The (P_In–Si_In) defect complex in InP (charge +1, atom: P with 3 P at 2.24 to 2.27 Å, part of the defect) was studied in r²SCAN, where its Bader charge of P (ground state) equals 0.11 e and its change in the Bader charge of P (from the perfect crystal) equals 0.93 e.